Computed values

Mg2YLu3 (C2) / PBEsol / average bond length from Y to its 12 closest atoms: 3.359 Å / average bond length from Lu to its 12 closest atoms: 3.357 Å